SevenNet-0 (machine-learned potential) gives Mg2Hg2SeTe3 (Pmm2) an enthalpy of formation of -0.56 eV atom⁻¹.
PBEsol gives GaAlSb2 (P3m1) (-1.5% biaxial strain in the (10-10) plane, other dimensions held) (remark: without LO-TO splitting) an ω_max(Γ) of 336 cm⁻¹.